DFT results

Au₂Ca (Imma) was studied in PBEsol + Boltzmann transport (remark: the same calculation in r2SCAN missed its lab check), where its electron-phonon resistivity at 673 K along [100] equals 19.2 μΩ·cm, its electron-phonon resistivity at 673 K along [010] equals 34.4 μΩ·cm, its electrical resistivity due to phonon scattering at 673 K, current along c equals 25.9 μΩ·cm and its orientationally averaged phonon-limited resistivity at 673 K equals 25.0 μΩ·cm.